monoclinic HfO2 in P21/c, Ba on Hf's site next to N on O's site, charge +3, at a 3-fold site of O, C1 symmetry | HSE06 at r²SCAN's lattice | mean distance from N to 2 O neighbours (for the defect's N) 1.243 Å